First-principles data

Sc5Ir4Pd (#123); DFT (r2SCAN); reflectance (450 nm) 34 %; reflectance (550 nm) 51 %; reflectance (633 nm) 64 %; reflectance (650 nm) 66 %
HfNbAu (#129); DFT (r2SCAN); reflectance (450 nm) 51 %; reflectance (550 nm) 49 %; reflectance (633 nm) 48 %; reflectance (650 nm) 48 %